{"formula": "half-Heusler RhThSb", "xc": "HSE06", "calculated energy gap [eV]": 1.18}
{"formula": "potassium bromide KBr3", "sg": "Pnnm, #58", "xc": "r²SCAN+rVV10", "pressure derivative of the average refractive index (dn/dP) [10⁻³ per GPa]": 78.29, "largest longitudinal-mode acousto-optic figure of merit [10⁻¹⁵ s³/kg]": 279.03, "highest value of the Brillouin figure n⁷p²/(ρv) [10⁻⁹ m² s/kg]": 2573.3}